First-principles data

* diamond-cubic germanium, substitutional I dopant (I_Ge), defect charge of +1: HSE (remark: rough, as its electronic state depends on the k-points; the force constants are rough) on-site spring constant k_min of iodine in the most compliant direction 2.7 eV/Å², intermediate principal on-site spring constant k_mid of iodine 2.7 eV/Å², on-site IFC of I (stiffest axis) 3.1 eV/Å²